Computed values

- BiO2 (space group No. 15): DFT-r2SCAN calculated band gap 1.65 eV [experiment: optical gap 2.0 eV (monoclinic, powder, UV-Vis diffuse reflectance)]
- KGa3 (space group No. 119): GW (G0W0 from r²SCAN) calculated band gap 0.62 eV
- Rb3PbF7 (space group No. 8): DFT-HSE06 calculated band gap 5.01 eV
- ordered NaMgBr1.5Cl1.5 (space group No. 146): DFT-r2SCAN calculated band gap 4.72 eV
- Ba2Bi2O2Se3 (space group No. 12): DFT-r2SCAN calculated band gap 1.67 eV
- Li2AlO2F (space group No. 164): DFT-HSE06 calculated band gap 8.68 eV
- TaBO4 (space group No. 141): DFT-HSE06 calculated band gap 5.25 eV
- RbNaMo3O10 (space group No. 62): DFT-r2SCAN calculated band gap 3.20 eV